Formula & Symmetry & System & Functional & Density of states within about 0.4 eV of the Fermi level [states/eV per atom] & Net spin moment of the cell [μB] & Largest spin moment on one atom [μB] \\
\hline
CrTi₃C₂N₂ & P4mm, No. 99 & V_N× (next to 4 Cr and 2 Ti), 32-atom cell & DFT-PBEsol & 0.356 & 0.000 & 1.905 \\